| compound | symmetry | functional | result |
|---|---|---|---|
| triclinic Cu(C2SO4F3)2·4H2O | P-1, triclinic | r²SCAN+rVV10 | net magnetization 0.03 μB/atom |
| tetragonal BaRuAsF | P4/nmm, tetragonal | r2SCAN | width of the energy range where the principal components of Re ε differ in sign 0.23 eV; average interband contribution to Im(ε) in the 800–2500 nm range 3.9 |